Calculated properties

compound  symmetry  method  volume [Å³/atom]
Pt4TlAs4P2  Cc  DFT-r2SCAN  19
LuPdAs  No. 189  DFT-r2SCAN  18
LiCaRu₄P₄  No. 65  DFT-r2SCAN  15
LaSeI  R-3m  HSE06+D3  35
NaLa  P-3m1  DFT-r2SCAN  37
MgIrPt2  P4/mmm  DFT-r2SCAN  15
SrMo₂N₃  No. 65  r2SCAN+rVV10  14
Al3AsTe3  Cm  HSE06+D3  27
Mo₃Ge₄Si₂  No. 62  DFT-r2SCAN  15
LaReSi  No. 129  DFT-r2SCAN  22
sulvanite-type Cu₃TaSe₄  -  DFT-r2SCAN  23
Rh₂SiTe₂  No. 164  DFT-r2SCAN  21
La2NdAl6  P6/mmm  DFT-r2SCAN  25
Y₄Ti₃WSi₄  No. 111  DFT-r2SCAN  20
Pt₅GaP  No. 123  DFT-r2SCAN  15
CuBe₂AlTe₄  No. 82  HSE06+D3  24